DFT results

TASK run on a Si vacancy near the interface of SiO2 on Si0.75Ge0.25(001) strained to Si, 5.0 Å into the Si0.75Ge0.25 from interface 1, at a site bonded to 1 Ge + 3 Si (remark: one site in one model; a nearby site is lower; a lower state of another sort isn't counted; not converged with the cell's size; the same calculation in HSE06 missed its lab check) finished: (0/-1) charge transition level above the VBM of Si0.75Ge0.25 = 0.07 eV
HSE06 run on O vacancy close to the interface of a HfO2/SiO2 gate stack on Si0.75Ge0.25(001) biaxially strained to match Si, in a-SiO2, 1.3 Å from Si0.75Ge0.25/SiO2 interface 1 at the top Si0.75Ge0.25(001) surface (remark: one site in one model; one charge is only metastable; this method missed its lab check) finished: (+2/0) charge transition level above the VBM of Si0.75Ge0.25 = -0.52 eV, (+1/0) charge transition level above the VBM of Si0.75Ge0.25 = -1.20 eV
HSE06 run on B on Si's site with added H near the interface of pseudomorphic Si0.75Ge0.25 on Si(001), z = 7.6 Å into Si0.75Ge0.25, with z = 0 at interface 1 (remark: one site in one model; one charge is only metastable; the passivant doesn't stay bonded at the defect; this method missed its lab check) finished: (0/-1) charge transition level above the VBM of Si0.75Ge0.25 = 1.69 eV, (0/-2) charge transition level above the VBM of Si0.75Ge0.25 = 1.05 eV